Calculated properties

2H-copper(I) aluminate by PBE0 → computed largest gap near E$_F$ 4.208 eV, computed HOMO-LUMO gap 4.208 eV
GeSi$_9$ (space group No. 8), Si-site B (site 3 of 9), 1 in 27 by DFT-LDA → computed largest gap near E$_F$ 0.389 eV, computed HOMO-LUMO gap 0.000 eV
CuAlSSe (space group No. 8), neutral S antisite on the Se site, under -2.25% of biaxial strain in the (11-20) plane (on the ordered crystal's own axes), 36-atom cell by r²SCAN0 → computed largest gap near E$_F$ 1.806 eV, computed HOMO-LUMO gap 1.806 eV
RuSbAs (space group No. 31), under -1% of biaxial strain in the (010) plane (on the ordered crystal's own axes) by PBE0@PBE → computed largest gap near E$_F$ 1.227 eV, computed HOMO-LUMO gap 1.227 eV